First-principles data

Task: estimate the PET-MAD-S 1.6 (machine-learned potential) result for NbHgI4 (C2/m) (remark: doubtful: it includes the strain energy of another functional's geometry).
Answer: ΔHf -0.55 eV/atom

Q: What does r²SCAN+D3(BJ) give for Cu2In2O2SSe (P4mm) (on the lattice of Cu2Bi2O2SSe)?
A: The D(E) averaged from about 0.2 eV below to about 0.2 eV above EF is 0.249 states/eV per atom.

Q: What does revTPSS give for monoclinic Al8Ti3Ta (Cm, #8)?
A: The calculated electronic band gap is 0.00 eV.

Task: estimate the r2SCAN meta-GGA result for hexagonal AlCr2N (P63/mmc, #194).
Answer: ΔHf -0.39 eV/atom